With r2SCAN+U, at the ground state's structure, we obtain for Gd<sub>4</sub>O<sub>4</sub>(BO<sub>3</sub>)Cl [P2<sub>1</sub>/c] a Ce(III) 5d level depth below E<sub>C</sub> (est.) of 0.54 eV.

Calculations on barium chlorapatite (Ba<sub>5</sub>(PO<sub>4</sub>)<sub>3</sub>Cl) with PBEsol, at the ground state's structure yield a Ce(III) 5d level depth below E<sub>C</sub> (est.) of 1.62 eV.

Calculations on Cs3LaI6 [P42/m] with r2SCAN+U, at the ground state's structure yield a Ce(III) 5d level depth below E<sub>C</sub> (est.) of 0.69 eV.

With r2SCAN+U, at the ground state's structure, we obtain for Y6Al2SiS14 [P3] a Ce(III) 5d level depth below E<sub>C</sub> (est.) of 0.46 eV.

Calculations on lanthanum oxyorthosilicate [P2<sub>1</sub>/c] with r2SCAN+U, at the ground state's structure yield a Ce(III) 5d level depth below E<sub>C</sub> (est.) of 0.47 eV.

Calculations on LaI<sub>2</sub>F [P6<sub>3</sub>/mmc] with PBEsol, at the ground state's structure yield a Ce(III) 5d level depth below E<sub>C</sub> (est.) of 0.30 eV.